Calculated properties

compound	space group	theory	remark	total magnetic moment per atom [μB per atom]
Al2Ru3B2	#65	r2SCAN	-	0.00
RuFeCeB6	#44	r2SCAN	-	0.00
CdNaCsTe2	#119	HSEsol	-	0.00
K2TiF6	P-3m1	PBE0	-	0.00
TaTiTe4	#194	r2SCAN+rVV10	-	0.12
Cr3CsS5	#12	PBE	-	0.33
Pd3CaSi2	#74	r2SCAN	-	0.00
Co2FeB3	#62	r2SCAN	the magnetic order is undecided	0.20
Mn2Sr7O11	#139	r2SCAN	-	0.00
TaMn2Si	#225	PBE	-	0.24
Nb2S9	#5	HSEsol	-	0.00
MoGaGdO6	#4	r2SCAN	-	0.00
Ga2FeSe4	#111	r2SCAN	-	0.00
Pb3CaSr5	#44	r2SCAN	-	0.00
Sc2AlSi2	P4/mbm	r2SCAN	-	0.00
AlIr3Sr2	#194	r2SCAN	-	0.00